DFT results

Sc2Ti2N3 (space group P-1), P substituting for N (next to 3 Sc and 3 Ti), 1 in 15 | DFT (PBEsol) | substitution energy: 3.18 eV
SnMoSe4 (tin molybdenum selenide), substitutional Te impurity at the Se site (next to 2 Mo and 1 Sn) in a sheet, 1 in 24 | r²SCAN+SOC (remark: doubtful: it includes the strain energy of another functional's geometry) | substitution energy: 0.45 eV
Cd2Zn2S3Se (space group Amm2, No. 38), substitutional P impurity at the S site (site 2 of 2), 1 in 12 | BEEF-vdW (remark: doubtful: it includes the strain energy of another functional's geometry) | substitution energy: 2.32 eV
BiBO3 (space group P21/c, No. 14), substitutional Sb impurity at the Bi site, 1 in 8 | r2SCAN meta-GGA | substitution energy: 0.21 eV
La3Pd2Si2N3 (space group I4/mmm, No. 139), substitutional Al impurity at the Si site, 1 in 10 | r²SCAN+SOC | substitution energy: 0.22 eV
Nb4Mo5 intermetallic (space group I4/mmm, No. 139), substitutional Hf impurity at the Nb site, 1 in 12 | WC (remark: doubtful: it includes the strain energy of another functional's geometry) | substitution energy: 0.23 eV
Bi3Se4 (bismuth selenide) (space group R-3m, No. 166), substitutional Mg impurity at the Bi site (site 1 of 2), 1 in 12 | PET-OMat-S (machine-learned potential) (remark: doubtful: it includes the strain energy of another functional's geometry) | substitution energy: -2.07 eV
L21 TiCu2Al, substitutional Hf impurity at the Ti site, 1 in 8 | r²SCAN+SOC | substitution energy: 0.00 eV
Ti2MnIr2CoAl2 (space group P-4m2, No. 115), substitutional Zn impurity at the Mn site, 1 in 4 | r²SCAN+rVV10 (remark: doubtful: it includes the strain energy of another functional's geometry) | substitution energy: -1.17 eV
wurtzite-stannite Ag2ZnSiS4, substitutional Ge impurity at the Si site, 1 in 4 | DFT (PBEsol) | substitution energy: 0.96 eV
Zr3Ti5N8 (space group F222), P substituting for N (site 2 of 5), 1 in 16 | TM (remark: doubtful: it includes the strain energy of another functional's geometry) | substitution energy: 3.51 eV
CdGa2O4 (cadmium gallium oxide) (space group Ama2, No. 40), substitutional Cl impurity at the O site (site 1 of 3), 1 in 24 | DFT-LDA (remark: doubtful: it includes the strain energy of another functional's geometry) | substitution energy: 1.73 eV
RhSbSe (space group P213, No. 198), substitutional Ge impurity at the Sb site, 1 in 16 | HSE06 hybrid DFT (remark: doubtful: it includes the strain energy of another functional's geometry) | substitution energy: 1.11 eV
La2Y2Lu2O9 (lanthanum yttrium lutetium oxide) (space group P-3m1, No. 164), substitutional Sc impurity at the Y site, 1 in 6 | r2SCAN meta-GGA | substitution energy: 0.57 eV
Ba2ScRuO6 (space group Fm-3m), Rb substituting for Ba, 1 in 6 | optPBE-vdW (remark: not the ground state; doubtful: it includes the strain energy of another functional's geometry) | substitution energy: 3.79 eV
AgNCO (space group P21/m, No. 11), substitutional Ta impurity at the Ag site, 1 in 8 | HSE06+D3(BJ) | substitution energy: 2.83 eV